Simulation summary

At the one-shot HSE06 on r2SCAN+rVV10 orbitals and geometries level, a substrate-free Hf0.5Zr0.5O2 film with a thickness of 6 cation layers, cut parallel to the (010) plane of the polar Pca21 crystal (unpassivated surfaces, -1.5% equibiaxial strain, polar direction c, Hf and Zr ordered in alternate layers) (remark: not checked against measurements) shows a surface energy (mean of both faces, relative to the equally strained crystal) of 1.9 J/m2, an energy relative to the bulk monoclinic (P21/c) phase without strain of 596.5 meV per cation and an energy of the equally strained crystal that it was cut from relative to the bulk monoclinic (P21/c) phase without strain of 86.5 meV per cation.
According to HSE06 on r2SCAN+rVV10 geometries, a slab model of the antipolar orthorhombic Pbca ZrO2 (100) surface (free-standing, 6 cation layers) (orientation given for a 10.1 × 5.3 × 5.1 Å bulk cell, 1×2 slab cell, adsorbate-free) (remark: not checked against measurements) has a surface energy (mean of both faces) of 1.8 J/m2, an energy relative to the bulk monoclinic (P21/c) phase of 542.5 meV per cation, an energy of the crystal that it was cut from relative to the bulk monoclinic (P21/c) phase of 55.1 meV per cation and a magnitude of the difference between its faces' vacuum levels of 0.00 eV.
According to one-shot HSE06 on r2SCAN+rVV10 orbitals and geometries, a slab model of the antipolar orthorhombic Pbca HfO2 (100) surface (free-standing, 5 cation layers) (indices based on a 10.0 × 5.2 × 5.0 Å unit cell, bare surfaces) (remark: not checked against measurements) has a surface energy (mean of both faces) of 2.0 J/m2, an energy relative to the bulk monoclinic (P21/c) phase of 715.7 meV per cation and an energy of the crystal that it was cut from relative to the bulk monoclinic (P21/c) phase of 56.9 meV per cation.
At the HSE06 on r2SCAN+rVV10 geometries level, a (100) slab in vacuum with 5 cation layers cleaved from bulk rock-salt GaN (space group Fm-3m) (clean surface) (remark: not checked against measurements) shows a surface energy (mean of both faces) of 1.0 J/m2, an energy relative to the bulk wurtzite (P63mc) phase of 1194.9 meV per cation, an energy of the crystal that it was cut from relative to the bulk wurtzite (P63mc) phase of 967.8 meV per cation and a magnitude of the difference between its faces' vacuum levels of 0.01 eV.
According to optB88-vdW//rev-vdW-DF2, the (112) niobium trialuminide surface (I4/mmm) (axes: 3.8 × 3.8 × 8.6 Å) (remark: not checked against measurements) has a surface energy of 1.7 J/m2.
According to r2SCAN on r2SCAN+rVV10 geometries, a (110) slab in vacuum with 10 cation layers cleaved from bulk rock-salt MgO (space group Fm-3m) (2×2 supercell, 1 NH3 adsorbed on each surface per 50 Å² cell) (remark: not checked against measurements) has a surface energy (mean of both faces, relative to the crystal and free NH3 at 0 K) of 1.9 J/m2, an energy relative to the bulk rock salt (Fm-3m) phase and free NH3 at 0 K of 295.1 meV per cation and an energy change from the bare film (per NH3 taken up, negative if favorable) of -1.891 eV.
At the HSE06 on r2SCAN+rVV10 geometries level, anatase TiO2 (110) (bulk I41/amd, free-standing slab, 13 cation layers) (clean surface) (remark: not checked against measurements) shows a surface energy (mean of both faces) of 1.2 J/m2 and a magnitude of the difference between its faces' vacuum levels of 0.01 eV.
At the RPBE//rev-vdW-DF2 level, the (001) molybdenum disilicide surface (I4/mmm) (outer planes as cut: Si/Si/Mo/Si at depths of 0.0/1.3/2.6/3.9 Å, axes: 3.2 × 3.2 × 7.9 Å) (remark: not checked against measurements) shows a surface energy (at mid-range chemical potentials) of 2.7 J/m2.
According to PBEsol on r2SCAN+rVV10 geometries, a free-standing α-Al2O3(11-20) thin film (corundum, R-3c, 6 cation layers) (2 adsorbed NH3 per face per 36 Å² surface unit cell, indices based on a 4.8 × 4.8 × 13.0 Å unit cell) (remark: not checked against measurements) has a surface energy (mean of both faces, relative to the crystal and free NH3 at 0 K) of 0.7 J/m2, an energy relative to the bulk α (corundum, R-3c) phase and free NH3 at 0 K of 127.3 meV per cation and an energy change from the bare film (per NH3 taken up, negative if favorable) of -1.628 eV.
At the PBEsol on r2SCAN+rVV10 geometries level, an unsupported (100) thin film of fluorite-structured CeO2 (Fm-3m) with 2 cation layers (clean surface) (remark: not checked against measurements; it may have no barrier to the lower form; only metastable) shows a surface energy (mean of both faces) of 1.7 J/m2, an energy relative to the bulk cubic (fluorite, Fm-3m) phase of 1559.2 meV per cation and a magnitude of the difference between its faces' vacuum levels of 0.03 eV.
At the optB88-vdW//rev-vdW-DF2 level, the (100) titanium monosilicide surface (Pnma) (outer planes as cut: Si/Si/Ti/Ti at depths of 0.0/0.6/1.4/2.4 Å, axes: 6.5 × 3.6 × 5.0 Å) (remark: not checked against measurements) shows a surface energy (at mid-range chemical potentials) of 2.0 J/m2.